First-principles data

HfSnS₃Se [#8], with the lattice vectors of HfPtS₃Se; rVV10 (remark: doubtful: it relaxed to a cell whose proportions differ from the given one's by over 8%; without LO-TO splitting); maximum zone-center phonon frequency (no LO-TO splitting): 337 1/cm
Sc2GaAl2N5 [R-3m]; r²SCAN0; theoretical energy gap: 2.71 eV
gold gallium aluminum antimonide AuGa₂AlSb₄ [#12]; SCAN+rVV10; mean atomic volume: 23.5 Å³/atom
Ga₃AlP₂As₂ [#35]; PBEsol; polycrystalline shear modulus in the Voigt-Reuss-Hill approximation: 46.32 GPa; polycrystalline Young's modulus (Hill): 115.8 GPa; Poisson's ratio (Hill): 0.250; Vickers hardness (empirical model): 6.995 GPa; longitudinal wave velocity of the polycrystalline aggregate: 5.662 km/s
yttrium oxyorthogermanate [#36], +2% (001) biaxial strain, out-of-plane dimension fixed; r2SCAN; ε(0): 14.4
wurtzite CdO [P63mc], +1.5% biaxial strain in the (10-10) plane; r²SCAN+D4; theoretical lowest direct band-gap energy E_dir: 0.150 eV; vs measured: unstrained CdO (Fm-3m): smallest direct gap = 2.28 eV
Ta-Cr-Cu compound Ta₂CrCu [#225]; GAM; theoretical energy gap: 0.00 eV
Ti-Ir-Cu-In compound Ti₃IrCuIn₃ [#174]; HSE06; DOS near E_F (about ±0.2 eV): 0.535 states/eV per atom
geikielite (magnesium titanate) [#148], +3% (11-20) biaxial strain, out-of-plane dimension fixed; HSE06+BSE; exciton binding energy (lowest direct state): 0.929 eV; lowest bright exciton energy: 4.250 eV; refractive index n at 589 nm with electron-hole interaction: 2.224; vs measured: unstrained MgTiO3 (geikielite (hexagonal), R-3): refractive index = 2.19 (mean index)
platinum telluride PtTe [#166], (0001) plane strained biaxially by +1.6%; optB88-vdW; lowest optical-branch frequency at the BZ center (negative for an imaginary mode): 82.72 1/cm
BaSrCa₂P₂O [#107]; PBEsol; mean atomic volume: 23.9 Å³/atom
magnesium aluminum selenide MgAl₂Se₄ [#166]; r²SCAN+D3(BJ); formation energy: -1.13 eV per atom
RuCu2Al2 [P3m1]; HSE06; theoretical energy gap: 0.00 eV
ordered PbS₀.₂₅Te₀.₇₅ [#12], [010] axis strained uniaxially by +0.75%; MACE-MPA-0 (machine-learned potential); mean atomic volume: 33.4 Å³/atom
ordered InP₀.₈Sb₀.₂ [#119], (001) plane strained biaxially by -1%; r2SCAN; theoretical energy gap: 0.42 eV
ordered Si₀.₅Ge₀.₅ [#156]; GFN1-xTB (tight binding); lowest optical-branch frequency at the BZ center (negative for an imaginary mode): 56.80 1/cm